Computed values

* amorphous-phase CaMgSi₂O₆, reaction Si-O + H2O → Si-OH + H-O of one molecule with one Si-O bond, attack at Si with 4 O nearest neighbors, breaking a typical 1.62 Å bond to O, which has 1 Si and 2 Ca neighbors and bond angles of 94° and 108° with that bond: r2SCAN+rVV10 (remark: a learned potential made the glass; other bonds change too; the highest of 2 saddles; a higher saddle may lie on the way) zero-point correction to ETS, with the free gas and the empty glass as reference 0.01 eV
* 4H-SiC(11-20) that is otherwise covered with H, reaction H(g) + NH2* → NH* + H2(g) (abstraction by a radical) at a surface Si atom, H on an adjacent C, 1.07 nm² surface cell: ωB97M-V//r2SCAN+rVV10 with a CCSD(T) cluster correction (remark: r2SCAN+rVV10 missed its lab check on barriers) activation barrier relative to the adsorbed state 0.69 eV, saddle-point energy relative to the separated reactants 0.70 eV, reverse activation energy from the adsorbed products 0.50 eV, effective energy barrier including the desorption step (largest climb from any state to any later state) 0.70 eV
* e + B(O)H → O + BH+ + 2e (dissociative ionization, gas phase): PBE0-D3(BJ)//ωB97X-D3(BJ) (remark: not checked against measurements) minimum energy thermochemically required for the reaction at 0 K 19.14 eV
* wurtzite AlN in P63mc, Y on Al's site next to a vacancy of Al, in its lowest form at each charge: HSE06 hybrid DFT (remark: not checked against measurements) lowest principal value of the defect elastic dipole, q = -3, Fermi energy at the valence-band maximum (expansion positive) -10.2 eV, intermediate principal value of the elastic dipole tensor (positive = expansive) for charge state -3, Fermi level at the VBM 41.6 eV, P_max(q = -3, EF = E_VBM), largest eigenvalue of the elastic dipole tensor (positive = expansion) 43.4 eV
* bare monoclinic HfO2(-111), reaction AlMe3 → AlMe2* + Me* (dissociative adsorption), 1.31 nm² surface cell: r2SCAN+rVV10 (remark: not checked against measurements) energy change on reactant adsorption (adsorbed minus separated) -2.43 eV, reaction energy relative to the separated reactants -2.22 eV
* cubic Cu in Fm-3m, No. 225, Nᵢ defect: r2SCAN + defect scattering theory specific residual resistivity (dilute limit) 9.32 μΩ cm per at.%
* Sn(NMe2)4 adsorbed on bare Si0.5Ge0.5(100), with buckled dimers (p(2×2)), coverage 0.82 per nm², reacted: split into SnC6H18N3 (on Ge and Si) and C2H6N (on Si), 1 Sn-N bond opened: HSE06-D3//r2SCAN+rVV10 (remark: the same calculation in r2SCAN+rVV10 missed its lab check; one random arrangement of the alloy; other products may be lower) reactive adsorption energy from the gas (negative if exothermic) -5.34 eV
* gaseous tetramethyltin (SnMe4), C atom (bonded to 3 H and Sn; one of 4 alike), isolated molecular species: HSE06 ΔSCF on r2SCAN+rVV10 geometries vacuum-referenced C 1s core-level binding energy calibrated against one experimental peak 289.61 eV, C 1s chemical shift referenced to the carbon atom bonded to 4 H in the free CH₄ molecule -1.23 eV
* calcium- and titanium-codoped wurtzite GaN, with 16.7% and 16.7% of cation sites occupied, respectively, zero stress, single Ga₃₂Ca₈Ti₈N₄₈ SQS, homogeneous polarization switching via the nonpolar h-BN-like phase: r2SCAN meta-GGA (remark: not checked against measurements) ferroelectric switching barrier 281.5 meV per formula unit, reaction energy of polarization switching, E_final − E_initial, without dopant rearrangement 1.0 meV per formula unit, Ps along c (ΔP/2) 120.2 μC cm⁻²
* bare (100)-oriented TiN surface, ordered monolayer of the thiol C10H5F17S (R-SH → RS* + ½ H2, R = 1H,1H,2H,2H-perfluorodecyl), grafting density 2.8 molecules/nm², 1 per simulation cell: optB88-vdW on rev-vdW-DF2 geometries (remark: this kind of calculation missed its lab check; such changes were mostly too negative; noisy by about 0.05 eV) change in work function after coating (Δφ) 1.54 eV
* CaC2-type YC₂, (111) surface orientation, [1-10] transport direction, no grain boundaries, purely diffuse surface scattering: r2SCAN + a Boltzmann size-effect model (remark: not checked against measurements; its bulk resistivity comes from a calculation that missed its lab check) resistivity of a 5 nm wide square wire at 295 K 37.8 uOhm cm, resistivity of a 10 nm wide square wire at 295 K 27.5 uOhm cm, resistivity of a 20 nm wide square wire at 295 K 22.3 uOhm cm
* Ta_6/ML-MoS₂ (ML = monolayer), most stable configuration found, no reaction with the surface: DFT (PBEsol) (remark: the same calculation in r2SCAN+rVV10 missed its lab check; rests on an intact structure that is metastable against reacting with the surface) energy gain per atom on clustering of isolated adatoms (positive if clustering is favorable) 2.83 eV, detachment energy of one atom to an isolated adatom 4.07 eV, energy per metal atom referenced to the bulk phase of the metal 2.43 eV, per-atom atomisation energy of the adsorbed cluster into gas-phase atoms, leaving the clean slab 6.50 eV, E_frag (3 + 3 atoms, fragments adsorbed) 4.07 eV